Within HSE06 hybrid DFT, polar orthorhombic ZrO2 with Ge substituting for 6.25% of the cations (stress-free, one quasi-random Zr30Ge2O64 cell, single domain, axis 1 the long one and 3 along the polarization as counted from fluorite) (remark: not checked against measurements) is found to have a d33 of -2.1 pm/V, a d31 of -8.5 pm/V, a d32 of -1.9 pm/V, a d15 of -10.8 pm/V, a d24 of 11.8 pm/V and an effective thin-film piezoelectric constant d33,f, clamped in plane, along c of -4.40 pm/V.
Within DFT-LDA, Pca2₁ ZrO2 with 18.8% Tm on cation sites, compensated by vacancies on 4.69% of O sites (stress-free, one quasi-random Zr26Tm6O61 cell, single domain, axis 1 the long one and 3 along the polarization as counted from fluorite) (remark: not checked against measurements; the polar phase is strongly distorted; functionals disagree widely) is found to have a d33 of -1.1 pm/V and an effective thin-film piezoelectric constant d33,f, clamped in plane, along c of -0.63 pm/V.
wurtzite-structure Al0.75Sc0.25N containing 4.17 at.% magnesium and 4.17 at.% zirconium relative to total cations (stress-free, one quasi-random Al32Sc12Zr2Mg2N48 cell, single domain) was studied in HSE06 hybrid DFT (remark: the same calculation in r2SCAN+rVV10 missed its lab check), where its d33 equals 19.2 pm/V, its d31 equals -7.0 pm/V, its d15 equals -2.7 pm/V and its effective thin-film piezoelectric constant d33,f, clamped in plane, along c equals 10.95 pm/V.
Within r2SCAN+rVV10, wurtzite Al0.67Sc0.33N with Y on 16.7% of the cation sites (stress-free, one quasi-random Al24Sc16Y8N48 cell, single domain) (remark: this method missed its lab check) is found to have a d33 of 41.2 pm/V, a d31 of -15.3 pm/V, a d15 of -2.5 pm/V and an effective thin-film piezoelectric constant d33,f, clamped in plane, along c of 17.50 pm/V.
Within r2SCAN+rVV10, wurtzite-structure AlN containing 8.33 at.% zinc and 8.33 at.% titanium relative to total cations (stress-free, one quasi-random Al40Zn4Ti4N48 cell, single domain) (remark: this method missed its lab check) is found to have a d33 of 7.2 pm/V, a d31 of -2.7 pm/V, a d15 of -2.4 pm/V and an effective thin-film piezoelectric constant d33,f, clamped in plane, along c of 5.24 pm/V.
Within r2SCAN+rVV10, magnesium-doped wurtzite ZnO (58.3% of cation sites) (stress-free, one quasi-random Mg28Zn20O48 cell, single domain) (remark: this method missed its lab check) is found to have a d33 of 19.4 pm/V, a d31 of -8.4 pm/V, a d15 of -9.2 pm/V and an effective thin-film piezoelectric constant d33,f, clamped in plane, along c of 9.23 pm/V.
Within HSE06 hybrid DFT, scandium-doped wurtzite AlN (45.8% of cation sites) (stress-free, one quasi-random Al26Sc22N48 cell, single domain) (remark: uncertain, as one strain is very soft; functionals disagree widely) is found to have a d33 of 70.1 pm/V.
Within r2SCAN+rVV10, wurtzite-structure GaN containing 4.17 at.% calcium and 4.17 at.% titanium relative to total cations (stress-free, one quasi-random Ga44Ca2Ti2N48 cell, single domain) (remark: this method missed its lab check) is found to have a d33 of 3.5 pm/V, a d31 of -1.7 pm/V, a d15 of -3.4 pm/V and an effective thin-film piezoelectric constant d33,f, clamped in plane, along c of 2.48 pm/V.
Within GGA-PBEsol, gallium-doped wurtzite Al0.75Sc0.25N (16.7% of cation sites) (stress-free, one quasi-random Al28Sc12Ga8N48 cell, single domain) (remark: the same calculation in r2SCAN+rVV10 missed its lab check) is found to have a d33 of 14.5 pm/V, a d31 of -5.5 pm/V, a d15 of -3.1 pm/V and an effective thin-film piezoelectric constant d33,f, clamped in plane, along c of 8.73 pm/V.
orthorhombic Pca2₁ ZrO2 with Ce on 6.25% of cation sites, the dopants ordered in consecutive neighbouring cation planes perpendicular to the polar phase's b axis (stress-free, Zr30Ce2O64 cell, single domain, axis 1 the long one and 3 along the polarization as counted from fluorite) was studied in r2SCAN meta-GGA (remark: not checked against measurements), where its d33 equals -2.5 pm/V, its d31 equals -3.7 pm/V, its d32 equals -3.0 pm/V, its d15 equals -3.4 pm/V, its d24 equals 8.8 pm/V and its effective thin-film piezoelectric constant d33,f, clamped in plane, along c equals -4.51 pm/V.
Within GGA-PBEsol, wurtzite-structure AlN containing 16.7 at.% calcium and 16.7 at.% hafnium relative to total cations (stress-free, one quasi-random Al32Ca8Hf8N48 cell, single domain) (remark: the same calculation in r2SCAN+rVV10 missed its lab check) is found to have a d33 of 16.6 pm/V, a d31 of -6.8 pm/V, a d15 of -4.3 pm/V and an effective thin-film piezoelectric constant d33,f, clamped in plane, along c of 9.03 pm/V.
Within GGA-PBEsol, polar orthorhombic (Pca21) ZrO2 with Sr on 9.38% of the cation sites and compensating vacancies on 4.69% of the O sites (stress-free, one quasi-random Zr29Sr3O61 cell, single domain, axis 1 the long one and 3 along the polarization as counted from fluorite) (remark: not checked against measurements) is found to have a d33 of -4.4 pm/V, a d31 of 5.4 pm/V, a d32 of -3.6 pm/V, a d15 of 7.1 pm/V, a d24 of 13.1 pm/V and an effective thin-film piezoelectric constant d33,f, clamped in plane, along c of -3.77 pm/V.